Q: What does RPBE give for aluminum oxide (space group R-3c, No. 167) (corundum crystal structure, unconfined compression parallel to [0001], other σij = 0)?
A: The σ_true (compression positive) at compressive strain ε = 0.8% is 3.22 GPa, the σ_true (compression positive) at compressive strain ε = 2% is 8.14 GPa, the σ_true (compression positive) at compressive strain ε = 4% is 16.4 GPa, the σ_true (compression positive) at compressive strain ε = 6% is 24.9 GPa, the σ_true (compression positive) at compressive strain ε = 8% is 33.2 GPa and the σ_true (compression positive) at compressive strain ε = 10% is 41.8 GPa.

Task: estimate the RPBE result for aluminum (space group Fm-3m, No. 225) (compressive loading in the [100] direction, uniaxial stress state).
Answer: σ_true (compression positive) at compressive strain ε = 11.3% 7.86 GPa, σ_true (compression positive) at compressive strain ε = 12% 7.82 GPa, σ_true (compression positive) at compressive strain ε = 12.5% 7.57 GPa, σ_true (compression positive) at compressive strain ε = 13% 7.18 GPa and σ_true (compression positive) at compressive strain ε = 14% 6.05 GPa